First-principles data

Task: estimate the r²SCAN+D3(BJ) result for Ba2CaO5Sr2 [Cm] (remark: doubtful).
Answer: hole conductivity effective mass (directional harmonic mean) 1.002 m0

Task: estimate the PET-OMAD-S+D3(BJ) (machine-learned potential) result for As3HgMgPPb2 [P1].
Answer: formation energy from the elements 0.1 eV per atom

Q: What does optPBE-vdW give for Al2IrMoRu2 [I4mm]?
A: The volume is 14 A^3/atom.

Task: estimate the r2SCAN meta-GGA result for ordered Sr0.5Ca0.5O [P-4m2].
Answer: density 3.376 g/cc, mean NN distance 2.308 Å, avg. distance from Ca to its 4 NNs 2.278 Å and avg. distance from Sr to its 4 NNs 2.398 Å

Q: What does GFN1-xTB (tight binding) give for S7SeW2Zr2 [P3m1] (remark: doubtful: it relaxed to a cell whose proportions differ from the given one's by over 8%)?
A: The second-order elastic constant C33 is 77.35 GPa, the second-order elastic constant C44 is 8.75 GPa and the Voigt-Reuss-Hill Poisson ratio ν_VRH is 0.317.

Q: What does HSE06 hybrid DFT give for CdCu2GeS2Se2 [Fmm2] (biaxial ε∥ = -2.4%, (001) plane)?
A: The lowest optical-branch frequency at the BZ center (negative for an imaginary mode) is 54.47 cm^-1.

Q: What does TM give for Sr2TiRuO6 [Fm-3m]?
A: The formation energy from the elements is -2.6 eV per atom.

Q: What does r2SCAN meta-GGA give for ScTiV2P2 [I4mm]?
A: The calculated bandgap is 0.0 eV.